With transition-state theory on optB88-vdW//r2SCAN+rVV10, we obtain for dicarbonyl(methylcyclopentadienyl)(nitrosyl)molybdenum adsorbed on SiOCH, modeled as methylated amorphous SiO2 with 2.8 Si-CH3 and 1.4 OH per nm² (lateral cell area 1.45 nm², under 10 Pa of gas) (remark: not checked against measurements; one patch of a glass that a learned potential made; the slab may have a lower form) a log10(θ) at adsorption-desorption equilibrium for the intact molecule, 250 °C, reactions ignored of -5.5.
Calculations on MoCl5 adsorbed on a full inhibitor layer of trimethoxy(propyl)silane (bound by Si(nPr)(OMe)3 → SiC6H15O3* + ½ H2; 1.9 per nm²), less one molecule per cell, on bare Ru(0001) (1.57 nm² cell, gas at 10 Pa) with transition-state theory on r2SCAN+rVV10 (remark: not checked against measurements; with estimated vibrations) yield a log10(θ) at adsorption-desorption equilibrium for the intact molecule, 400 °C, reactions ignored of 0.0.
Calculations on methoxo(methyl)bis(methylcyclopentadienyl)hafnium adsorbed on a full inhibitor layer of acetic acid (bound by AcOH + NH2* → C2H3O2* + NH3; 4.3 per nm²) on a-Si3N4 with an areal density of 4.3 per nm² for NH2 and 4.3 per nm² for NH (lateral cell area 1.16 nm², under 10 Pa of gas) with transition-state theory on rev-vdW-DF2//r2SCAN+rVV10 (remark: not checked against measurements; one patch of a glass that a learned potential made; the slab has a lower form; with estimated vibrations) yield a log10(θ) at adsorption-desorption equilibrium for the intact molecule, 250 °C, reactions ignored of -8.6.